Simulation summary

r²SCAN on HSE06 geometries predicts that Li_Zn–Si_Ga in ZnGaInO4 [P2/m, no. 10] (Ga and Zn ordered in rows, charge +1, spin 1/2, about C1 symmetry, nucleus: In with 6 O at 2.15 to 2.25 Å, 3.11 Å from the atom with the most spin) (remark: the isotropic part lacks core polarization) has a Fermi contact hyperfine parameter a of ¹¹⁵In of -13.6 MHz and a ¹¹⁵In anisotropic HF coupling A_aniso (A∥ = A_iso + 2A_aniso) of -0.43 MHz.
r²SCAN on HSE06 geometries predicts that Cr_In in c-In2O3 (charge +1, spin 1, on the In site with 6 O at a mean 2.19 Å, about C2 symmetry, nucleus: In with 6 O at 2.16 to 2.30 Å, 3.35 Å from the atom with the most spin, mean of 2 alike) (remark: the isotropic part lacks core polarization) has a Fermi contact hyperfine parameter a of ¹¹⁵In of 51.5 MHz and a ¹¹⁵In anisotropic HF coupling A_aniso (A∥ = A_iso + 2A_aniso) of 1.23 MHz.